| crystal | system | functional | remark | result |
|---|---|---|---|---|
| t-hafnia | W_i defect | r2SCAN with HSE06 band edges | a lower state may be missing; spin-orbit coupling matters here, and is left out; less sure for a partly filled d or f shell; the host's gap may be too narrow | transition level above valence band (+4/+2) 3.17 eV; transition level below conduction band (+4/+2) 3.20 eV |
| a Ga dangling bond (backed by three N) near the interface of SiO2 on the polar faces of GaN | 0.7 Å into the GaN from interface 1, the Ga face, (0001), of GaN against SiO2, total charge 0, reaction: Ga• + NH3 → Ga-NH2 + H | r2SCAN + transition-state theory with a kT/h prefactor | one path at one site in one model; the released atom ends up bonded, not free; not checked against measurements | log10 of the zero-point-corrected forward rate per second (at 125 °C) -1.1; log10 of the zero-point-corrected forward rate per second (at 400 °C) 4.9 |